## orthorhombic AlMgCa in No. 74, wavelength: 300, thickness: 10
PBEsol, for the best-conducting or the mean polarisation results
lowest plasmon energy for the most conductive or the average polarisation: 11.28 eV